| Compound | Theory | Remark | Result |
|---|---|---|---|
| CaAgP(10-10) covered by TiSi2(010) [Cmcm] | r2SCAN+rVV10 with HSE06 band edges | this method failed a lab check: a barrier's change between two metals on one substrate | Ec − EF at the interface 0.07 eV; EF − Ev at the interface 0.07 eV |
| Tb/SiGe(110) contact | r2SCAN meta-GGA | - | interface energy -2.44 J m⁻² |
| Co(0001) on LaScO3(001) (orthorhombic perovskite structure) | r2SCAN+rVV10 | this method failed a lab check: a work of adhesion's change between two substrates | separation work 1.51 J m⁻²; work of adhesion Wad (at most 2γ_metal) 1.51 J m⁻²; wetting angle 114 degrees |
| GaN covered by P0.8Ta0.2O2.5 | dielectric-dependent PBE0 | a learned potential made the glass | calculated energy gap of the insulator 7.364 eV |